HSE06 on r²SCAN+rVV10 geometries predicts that wurtzite GaN doped with 8.33% Gd on the cation sites ((0001)-oriented film at +2% biaxial strain, single Ga₄₄Gd₄N₄₈ special quasirandom structure, lowest unconstrained polarization-switching path found for 48 formula units) (remark: not checked against measurements) has a switching barrier of 84.7 meV per formula unit.
HSE06 on r²SCAN+rVV10 geometries predicts that wurtzite GaN with Lu on 8.33% of the cation sites ((0001) film at -3% biaxial strain, one quasi-random Ga44Lu4N48 cell, lowest unconstrained path found for polarization reversal in 48 formula units) (remark: not checked against measurements) has a switching barrier of 105.7 meV per formula unit.
r²SCAN+rVV10 predicts that wurtzite AlN doped with 33.3% In on the cation sites (zero external stress, single Al₃₂In₁₆N₄₈ SQS cell, concerted ferroelectric switching via layered hexagonal geometry) (remark: not checked against measurements) has a switching barrier of 346.7 meV per formula unit, an energy of the reversed state relative to the start, with the dopants left in place of -0.2 meV per formula unit and a spontaneous polarization (half the charge switched along c) of 125.7 μC/cm².
r²SCAN+rVV10 predicts that polar orthorhombic (Pca21) HfO2 with Ce on 37.5% of the cation sites (stress-free, one quasi-random Hf20Ce12O64 cell, uniform polarization reversal through the tetragonal structure) (remark: not checked against measurements; the polar phase is strongly distorted) has a switching barrier of 4.1 meV per formula unit, an energy of the reversed state relative to the start, with the dopants left in place of -8.3 meV per formula unit and a spontaneous polarization (half the charge switched along c) of 31.1 μC/cm².
r2SCAN gives HfO₂ in the polar orthorhombic Pca2₁ phase with Al on 12.5% of the cation sublattice, layered by filling adjacent cation planes ⊥ b in turn, and charge-compensating vacancies on 3.12% of O sites (stress: 0, cell: Hf₂₈Al₄O₆₂, polarization switching: homogeneous, path: via tetragonal) (remark: not checked against measurements; the tetragonal structure is distorted) a switching barrier of 72.1 meV per formula unit, an energy of the reversed state relative to the start, with the dopants left in place of 49.7 meV per formula unit and a spontaneous polarization (half the charge switched along c) of 40.0 μC/cm².
r²SCAN+rVV10 predicts that wurtzite GaN doped with 4.17% B on the cation sites ((0001)-oriented film at 0% biaxial strain, single Ga₄₆B₂N₄₈ special quasirandom structure, lowest unconstrained polarization-switching path found for 48 formula units) (remark: not checked against measurements) has a switching barrier of 115.8 meV per formula unit.
r²SCAN+rVV10 predicts that Ca-substituted polar orthorhombic HfO₂ with Ca on 3.12% of cation sites and 1.56% of the O sites vacant to compensate it ((111) film, -1% biaxial strain, Hf₃₁CaO₆₃ SQS cell, homogeneous polarization switching with polar and spacer layers interchanged) (remark: not checked against measurements; the band's highest image may be no saddle) has a switching barrier of 74.1 meV per formula unit.
r²SCAN+rVV10 predicts that polar orthorhombic (Pca21) ZrO2 with Ca on 3.12% of the cation sites and compensating vacancies on 1.56% of the O sites ((111) film at +3% biaxial strain, one quasi-random Zr31CaO63 cell, uniform polarization reversal with the polar and spacer layers swapping roles) (remark: not checked against measurements) has a switching barrier of 15.7 meV per formula unit, an energy of the reversed state relative to the start, with the dopants left in place of 9.2 meV per formula unit, a spontaneous polarization (half the charge switched along c) of 38.9 μC/cm² and a spontaneous polarization (normal to the film) of 21.8 μC/cm².
LDA gives wurtzite Al₀.₇₅Sc₀.₂₅N doped with 16.7% La on the cation sites (biaxially strained (+2%) (0001) film, single Al₂₈Sc₁₂La₈N₄₈ SQS, coherent polarization reversal through the layered hexagonal phase) (remark: not checked against measurements) a switching barrier of 183.8 meV per formula unit, an energy of the reversed state relative to the start, with the dopants left in place of -2.8 meV per formula unit and a spontaneous polarization (half the charge switched along c) of 91.4 μC/cm².
r²SCAN+rVV10 gives the polar Pca2₁ phase of ZrO₂ with 6.25 cat.% Ti (Zr₃₀Ti₂O₆₄ SQS (one configuration), (001) film strained biaxially by 0%, collective polarization reversal, o-t-o path) (remark: not checked against measurements) a switching barrier of 41.2 meV per formula unit, an energy of the reversed state relative to the start, with the dopants left in place of 2.7 meV per formula unit and a spontaneous polarization (half the charge switched along c) of 52.6 μC/cm².
r2SCAN predicts that polar orthorhombic (Pca21) HfO2 with Lu on 6.25% of the cation sites and Nb on 6.25% of the cation sites (stress-free, one quasi-random Hf28Lu2Nb2O64 cell, lowest unconstrained path found for polarization reversal in 32 formula units) (remark: not checked against measurements) has a switching barrier of 61.9 meV per formula unit.
PBEsol gives Mg-substituted polar orthorhombic ZrO₂ with Mg on 3.12% of cation sites and 1.56% of the O sites vacant to compensate it ((111)-oriented film at -3% biaxial strain, single Zr₃₁MgO₆₃ special quasirandom structure, lowest unconstrained polarization-switching path found for 32 formula units) (remark: not checked against measurements; the path passes a structure below both polar states) a switching barrier of 19.1 meV per formula unit.
r2SCAN predicts that polar orthorhombic (Pca21) HfO₂ (biaxial strain +2% in the (001) film plane, domain-wall-free switching along the path that swaps polar and spacer layers) (remark: not checked against measurements) has a switching barrier of 19.3 meV per formula unit and a spontaneous polarization (half the charge switched along c) of 43.9 μC/cm².
HSE06 on r²SCAN+rVV10 geometries predicts that Sr-substituted polar orthorhombic HfO₂ with Sr on 3.12% of cation sites and 1.56% of the O sites vacant to compensate it (Hf₃₁SrO₆₃ SQS (one configuration), (001) film strained biaxially by -1%, collective polarization reversal, o-t-o path) (remark: not checked against measurements; the tetragonal structure is distorted) has a switching barrier of 68.5 meV per formula unit.
PBEsol gives wurtzite AlN with Zn on 4.17% of the cation sites and Zr on 4.17% of the cation sites (stress-free, one quasi-random Al44Zn2Zr2N48 cell, uniform polarization reversal through the layered hexagonal structure) (remark: not checked against measurements) a switching barrier of 175.6 meV per formula unit, an energy of the reversed state relative to the start, with the dopants left in place of 2.7 meV per formula unit and a spontaneous polarization (half the charge switched along c) of 130.0 μC/cm².
HSE06 on r²SCAN+rVV10 geometries predicts that Al-substituted polar orthorhombic Hf₀.₅Zr₀.₅O₂ with Al on 6.25% of cation sites and 1.56% of the O sites vacant to compensate it (stress-free, one Hf₁₅Zr₁₅Al₂O₆₃ SQS, homogeneous ferroelectric reversal along the tetragonal-mediated path) (remark: not checked against measurements; the tetragonal structure is distorted) has a switching barrier of 44.7 meV per formula unit.